DFT results

Si(100)-(2×1):H with one H on each dimer atom, etch step (*Si)2SiF2 + HF(g) + H2O(g) → (*Si)SiF3 + *SiH + H2O(g) (HF breaking the Si-Si back bond, with H2O as the proton's relay; once the site has reacted with 1 HF), A = 1.18 nm² per surface cell; transition-state theory on HSE06-D3(BJ)//r2SCAN+rVV10 (remark: r2SCAN+rVV10 missed its lab check on barriers); log10 of the rate constant of crossing the barrier in s⁻¹ (from the adsorbed state, 25 °C) -11.3; log10 of the rate constant of crossing the barrier in s⁻¹ (from the adsorbed state, 250 °C) -1.8; log10 of the rate constant of crossing the barrier in s⁻¹ (from the adsorbed state, 600 °C) 3.2